## anatase titania, N atom occupying an O lattice site, total spin moment of 1 μB in the +2 charge state and 0 μB in the +1 charge state, with a metastable structure in the +2 charge state
DD-r2SCAN results
remark: one charge is never the lowest (negative U)
ΔQ in the one-dimensional configuration coordinate diagram (+2/+1): 2.84 amu^½ Å
maximum atomic displacement between charge states +2 and +1: 0.25 Å

## sinoite (disilicon dinitride oxide), O vacancy complexed with an Al atom occupying a Si lattice site, energetically preferred configuration in each charge state
r2SCAN results
remark: not checked against measurements
lowest eigenvalue of the elastic dipole tensor in charge state -1, with the Fermi level at the VBM (positive for lattice expansion): -4.3 eV
intermediate principal value of the elastic dipole tensor (positive = expansive) for charge state -1, Fermi level at the VBM: 2.9 eV
maximum eigenvalue of the elastic dipole tensor Pij for q = -1 and EF = E_VBM (positive = expansive): 5.9 eV

## monoclinic zirconium dioxide, Tc atom occupying a Zr lattice site, total spin moment of 2 μB in the -3 charge state and 1 μB in the -4 charge state, with a metastable structure in the -3 charge state
DD-r2SCAN results
remark: one charge is never the lowest (negative U)
(4-/3-) CTL above the VBM: 5.33 eV
(4-/3-) CTL below the CBM: 0.68 eV

## cadmium telluride (CdTe), H at an interstitial site, charge -1, atom: Cd with 1 H at 1.95 Å, 4 Te at 2.84 to 3.33 Å and 1 Cd at 3.35 Å, 2.0 Å from the defect
r2SCAN ΔSCF results
remark: such values missed their lab check, which had only other elements
Cd 3d core-level binding energy shift from the defect-free crystal: -0.63 eV
Cd 3d initial-state CLS vs. defect-free bulk: -0.61 eV
screening contribution to the Cd 3d binding-energy shift with respect to the pristine crystal: -0.02 eV

## SiO2 on Si0.75Ge0.25(110) strained to Si, Si dangling bond (backed by three Si, a centre of the Pb family) near the interface, 0.7 Å into the Si0.75Ge0.25 from interface 2, total charge -1, reaction: Si-H → H in one of that atom's back bonds
r2SCAN + transition-state theory with a kT/h prefactor results
remark: one path at one site in one model; a carrier stays in the bands, so the reacting atoms have another charge; the same calculation in HSE06 missed its lab check
base-10 logarithm of the zero-point-corrected forward rate in s⁻¹ at 125 °C: -11.1
base-10 logarithm of the zero-point-corrected forward rate in s⁻¹ at 400 °C: -1.1

## Cl-covered Si(001)-2×1, strained by −3.0% in its plane, reaction Sn (second layer) + Si (top layer) → Sn (top layer) + Si (second layer) (direct exchange between the top two layers; the two bonded atoms swap places directly, with no adatom or vacancy to help), A = 2.22 nm² per surface cell
HSE06-D3(BJ)//r2SCAN+rVV10 results
remark: not checked against measurements
forward activation energy, maximum minimum-to-transition-state rise: 2.71 eV
activation energy of the reverse step, largest rise from a minimum to a saddle: 2.79 eV

## amorphous In-Ga-Zn oxide (In:Ga:Zn = 2:3:1), Zn atom (bonded to 4 O; 2.00 Å from the defect) at an O vacancy (charge +2; the missing O was bonded to 2 In and 2 Zn; nearest metals In at 1.8 Å, Zn at 2.0 Å, Zn at 2.3 Å, In at 3.0 Å and Ga at 3.3 Å)
HSE06 on r2SCAN geometries results
remark: such values missed their lab check; a learned potential made the glass
nuclear quadrupole coupling constant C_Q of ⁶⁷Zn: 33.2 MHz

## a single Nb adatom on Fe(100)
transition-state theory on r2SCAN+rVV10 with RPBE's prefactor results
remark: this method missed its lab check on barriers; functionals disagree on its spin
jump rate per path along the easiest diffusion direction at 25 °C: 2500 s⁻¹
jump rate per path along the easiest diffusion direction at 100 °C: 150000 s⁻¹
jump rate per path along the easiest diffusion direction at 250 °C: 1.5e+07 s⁻¹
jump rate per path along the easiest diffusion direction at 400 °C: 2e+08 s⁻¹

## amorphous InGaO_x (In/Ga = 3/1), O atom (bonded to 4 In; 2.40 Å from the defect) at an O vacancy holding two H (charge 0; as two H on metals; the missing O was bonded to 3 In and 1 Ga; nearest metals In at 2.1 Å, Ga at 2.2 Å, In at 2.3 Å, In at 2.4 Å and In at 3.3 Å)
r2SCAN results
remark: not checked against measurements; a learned potential made the glass; with the core hole its sign may differ
initial-state O 1s core-level binding energy shift relative to the O average in the defect-free film: -0.55 eV
initial-state oxygen 1s core-electron binding energy minus that of the same atom without the defect: -0.21 eV

## O-deficient orthorhombic Pca2_1 ZrO2 with uncompensated vacancies on 3.12% of the O sites, (001)-oriented film under 0% in-plane biaxial strain, Zr32O62 cell, homogeneous polarization reversal in which the polar layers become spacers and the spacers become polar
LDA results
remark: the same calculation in r2SCAN+rVV10 missed its lab check; real films switch at far lower fields
forward-switching intrinsic Ec, from the steepest gradient of the energy–polarization path: 11.5 MV/cm
backward intrinsic coercive field (maximum-slope estimate from the switching path): 8.0 MV/cm

## bare Ti(0001), ordered monolayer of the thiol C12H26S (R-SH → RS* + ½ H2, R = dodecyl), 4.49 molecules per nm², 1 per cell
optB88-vdW on rev-vdW-DF2 geometries results
remark: not checked against measurements; r2SCAN+rVV10's magnetism here may be an artefact; noisy by about 0.05 eV
surface work function prior to functionalisation: 4.58 eV

## Ge_B-doped cubic BN (F-43m) at 6.25% B-site occupancy (5.3×10^21 cm^-3), periodically repeated neutral dopants, lattice constants fixed at the undoped r2SCAN values
r2SCAN results
remark: the same calculation in HSE06 missed its lab check
Δm*_opt/m*_opt due to SOC (rigid-band undoped host, same electron count): 0.0 %